{"compound": "BeCu₂Cl₄", "space_group": "I4̄2m", "system": "neutral missing Cl atom (v_Cl), 35-atom cell, μ_i = μ_i(pure element)", "method": "BEEF-vdW", "remark": "doubtful: it includes the strain energy of another functional's geometry", "E_f [eV]": 3.26}
{"compound": "AgInGa₂", "space_group": "P4/mmm", "system": "neutral Ag-on-In antisite defect (Ag_In), 32-site supercell", "method": "GGA-PBEsol", "density of states N(E) averaged over approximately E_F ± 0.4 eV [states/eV per atom]": 0.378}
{"compound": "Ag₃GaAl₂", "space_group": "Pmmn", "method": "LDA", "calculated E_g [eV]": 0.00}
{"compound": "TiNb₂N₃ (112̄0)", "space_group": "P6̄m2", "system": "thickness t = 8.7 Å", "method": "HSE06", "E_vac − E_F [eV]": 3.95}